| crystal | symmetry | theory | result |
|---|---|---|---|
| ZrTaSi | I4/mmm, No. 139 | r²SCAN | nearest neighbours (Ta–Ta) 2.72 Å; nearest neighbours (Ta–Si) 2.74 Å; nearest neighbours (Zr–Si) 2.80 Å |
| Y5Mg13Cu5 | Cmcm, No. 63 | r²SCAN | nearest neighbours (Mg–Cu) 2.70 Å; nearest neighbours (Y–Cu) 2.94 Å |
| Ta4Nb5Pd | P4/mmm, No. 123 | r²SCAN | nearest neighbours (Ta–Nb) 2.82 Å; nearest neighbours (Nb–Pd) 2.83 Å |
| Tl3InSb2Se6 | C2/m, No. 12 | r²SCAN+rVV10 | nearest neighbours (In–Se) 2.78 Å; nearest neighbours (Sb–Se) 2.88 Å; nearest neighbours (Tl–Se) 3.22 Å |
| CrCm2N4 | Pnma, No. 62 | r²SCAN | nearest neighbours (Cr–N) 1.71 Å; nearest neighbours (Cm–N) 2.33 Å |
| Ni4Pt2O9 | P-3c1 | r²SCAN+U | nearest neighbours (Ni–O) 1.98 Å; nearest neighbours (Pt–O) 1.99 Å |
| BaRuIn4 | Pmma, No. 51 | r²SCAN | nearest neighbours (Ru–In) 2.61 Å; nearest neighbours (Ba–Ru) 3.46 Å |
| Mg5In4Ga2 | Pbam | r²SCAN | nearest neighbours (In–Ga) 2.75 Å; nearest neighbours (Mg–Ga) 2.83 Å; nearest neighbours (Mg–In) 3.08 Å |
| Fe5O3F7 | C2 | r²SCAN+U | nearest neighbours (Fe–O) 1.84 Å; nearest neighbours (Fe–F) 1.97 Å |
| RbNp2F8 | C2/m, No. 12 | r²SCAN+U | nearest neighbours (Np–F) 2.32 Å; nearest neighbours (Rb–F) 2.89 Å |
| Pd8BiAs2 | P-1, No. 2 | r²SCAN | nearest neighbours (Pd–As) 2.45 Å; nearest neighbours (Pd–Bi) 2.78 Å |
| ScMgB4 | Immm | r²SCAN | nearest neighbours (B–B) 1.78 Å; nearest neighbours (Mg–B) 2.48 Å; nearest neighbours (Sc–B) 2.50 Å |
| Cm2ReO5 | I4/m | r²SCAN | nearest neighbours (Re–O) 1.92 Å; nearest neighbours (Cm–O) 2.35 Å |
| Ni2AlSi3 | C2221, No. 20 | r²SCAN | nearest neighbours (Ni–Al) 2.37 Å; nearest neighbours (Ni–Si) 2.37 Å |
| CoMnBr4 | C2/m | r²SCAN+U+rVV10 | nearest neighbours (Co–Br) 2.61 Å; nearest neighbours (Mn–Br) 2.68 Å |
| CePmO2I2 | P4mm, No. 99 | r²SCAN+rVV10 | nearest neighbours (Pm–O) 2.33 Å; nearest neighbours (Ce–O) 2.35 Å; nearest neighbours (Pm–I) 3.43 Å; nearest neighbours (Ce–I) 3.44 Å |